Calculated properties

With LAK on r2SCAN geometries, we obtain for an In atom (neighbours O at 2.09, 2.13, 2.18 and 2.24 Å; H at 1.79 Å; nearest metal Ga at 2.99 Å; 1.79 Å from the defect) at an O vacancy holding two H (charge 0; as two H on metals; the missing O was bonded to 2 In, 1 Ga and 1 Zn; nearest metals In at 2.0 Å, Ga at 2.3 Å, Zn at 2.6 Å, In at 2.6 Å and Zn at 3.5 Å) in low-density amorphous InGaZnO4 (4.75 g/cm³) (remark: such values missed their lab check, which had only other elements; a learned potential made the glass; includes a lasting rearrangement of the glass) a ¹¹⁵In NQCC (C_Q) of -93 MHz and an asymmetry ηQ of the quadrupole coupling tensor of 0.86. With LAK on r2SCAN geometries, we obtain for an In atom (bonded to 5 O and 1 H; to 5 O without the defect; 2.07 Å from the defect) at an O vacancy holding one H (charge -1; as H on metal; the missing O was bonded to 3 In and 1 Zn; nearest metals In at 1.6 Å, In at 2.0 Å, Zn at 2.1 Å, In at 2.7 Å and In at 3.4 Å) in amorphous mixed oxide of indium, gallium and zinc in the atomic proportions 5:1:3 (remark: such values missed their lab check, which had only other elements; a learned potential made the glass; it may ionize in a larger cell; metals trap two of the electrons, and in HSE06 such forms are almost never as stable as charge +1) a ¹¹⁵In NQCC (C_Q) of -130 MHz. With LAK on r2SCAN geometries, we obtain for an In atom (neighbours O at 2.13, 2.17, 2.20, 2.34 and 2.42 Å; H at 1.80 Å; nearest metal In at 3.23 Å; 1.8 Å from the defect) at an O vacancy holding two H (charge 0; as two H on metals; the missing O was bonded to 3 In; nearest metals In at 2.0 Å, In at 2.3 Å, In at 2.5 Å, Zn at 2.9 Å and In at 3.4 Å) in a-InZnO (In:Zn = 5:1) (remark: such values missed their lab check, which had only other elements; a learned potential made the glass) a ¹¹⁵In NQCC (C_Q) of 334 MHz and an asymmetry ηQ of the quadrupole coupling tensor of 0.49. Calculations on an In atom (bonded to 5 O; to 6 O without the defect; 2.61 Å from the defect) at an O vacancy holding one H (charge +1; as H on metal; the missing O was bonded to 4 In; nearest metals In at 1.9 Å, In at 2.1 Å, In at 2.4 Å, In at 2.6 Å and In at 3.3 Å) in a-InZnO (In:Zn = 2:1) with LAK on r2SCAN geometries (remark: such values missed their lab check, which had only other elements; a learned potential made the glass; the sign means little, as η is near 1) yield a ¹¹⁵In NQCC (C_Q) of -200 MHz. With DFT (r2SCAN), we obtain for an In atom (bonded to 6 O at 2.02 to 2.38 Å) in a-InGaO (In:Ga = 3:1) (pristine structure from quench run 8) (remark: such values missed their lab check, which had only other elements; a learned potential made the glass) a ¹¹⁵In NQCC (C_Q) of -324 MHz and an asymmetry ηQ of the quadrupole coupling tensor of 0.76. With LAK on r2SCAN geometries, we obtain for an In atom (bonded to 6 O; 3.71 Å from the defect) at interstitial H (charge -1; as a hydroxyl; nearest metals In at 2.6 Å, In at 2.7 Å, In at 2.7 Å, In at 2.9 Å and In at 2.9 Å) in amorphous In2O3 (remark: such values missed their lab check, which had only other elements; a learned potential made the glass; metals trap two of the electrons, and in HSE06 such forms are almost never as stable as charge +1; includes a lasting rearrangement of the glass) a ¹¹⁵In NQCC (C_Q) of 120 MHz. Calculations on an In atom (bonded to 5 O at 2.09 to 2.41 Å) in a-InZnO (In:Zn = 1:5) (pristine structure from quench run 6) with DFT (r2SCAN) (remark: such values missed their lab check, which had only other elements; a learned potential made the glass) yield a ¹¹⁵In NQCC (C_Q) of 185 MHz and an asymmetry ηQ of the quadrupole coupling tensor of 0.64. Calculations on an In atom (bonded to 6 O; 3.03 Å from the defect) at interstitial H (charge -1; as H on metal; nearest metals Ga at 1.7 Å, In at 2.2 Å, Ga at 2.8 Å, Zn at 2.9 Å and In at 3.0 Å) in amorphous mixed oxide of indium, gallium and zinc in the atomic proportions 2:3:1 with HSE06 on r2SCAN geometries (remark: such values missed their lab check, which had only other elements; a learned potential made the glass; usually not the lowest form at this charge; includes a lasting rearrangement of the glass) yield a ¹¹⁵In NQCC (C_Q) of 323 MHz. With LAK on r2SCAN geometries, we obtain for an In atom (bonded to 5 O; 3.92 Å from the defect) at interstitial H (charge -1; as a hydroxyl; nearest metals In at 2.6 Å, Zn at 2.6 Å, In at 2.7 Å, Ga at 2.8 Å and Ga at 3.0 Å) in amorphous mixed oxide of indium, gallium and zinc in the atomic proportions 3:2:1 (remark: such values missed their lab check, which had only other elements; a learned potential made the glass; it may ionize in a larger cell; metals trap two of the electrons, and in HSE06 such forms are almost never as stable as charge +1) a ¹¹⁵In NQCC (C_Q) of -289 MHz. Calculations on an In atom (bonded to 6 O; 3.74 Å from the defect) at an O vacancy (charge +2; the missing O was bonded to 2 In and 1 Ga; nearest metals Ga at 2.1 Å, In at 2.2 Å, In at 2.3 Å, In at 3.1 Å and Zn at 3.4 Å) in amorphous mixed oxide of indium, gallium and zinc in the atomic proportions 3:1:1 with HSE06 on r2SCAN geometries (remark: such values missed their lab check, which had only other elements; a learned potential made the glass) yield a ¹¹⁵In NQCC (C_Q) of 178 MHz. With DFT (r2SCAN), we obtain for an In atom (bonded to 7 O; to 6 O without the defect; 3.56 Å from the defect) at an O vacancy with one H 3.2 Å away (charge -1; as H on metal; the missing O was bonded to 3 In and 1 Ga; the metals nearest to the vacant site are Ga at 1.7 Å, In at 1.8 Å, In at 2.5 Å, Ga at 3.6 Å and Ga at 3.7 Å) in amorphous In-Ga oxide (In:Ga = 1:1) (remark: such values missed their lab check, which had only other elements; a learned potential made the glass; metals trap two of the electrons, and in HSE06 such forms are almost never as stable as charge +1) a ¹¹⁵In NQCC (C_Q) of 221 MHz and an asymmetry ηQ of the quadrupole coupling tensor of 0.67. Calculations on an In atom (bonded to 6 O at 2.05 to 2.57 Å) in amorphous mixed oxide of indium, gallium and zinc in the atomic proportions 4:1:1 (pristine structure from quench run 5) with DFT (r2SCAN) (remark: such values missed their lab check, which had only other elements; a learned potential made the glass; the sign means little, as η is near 1) yield a ¹¹⁵In NQCC (C_Q) of -220 MHz and an asymmetry ηQ of the quadrupole coupling tensor of 1.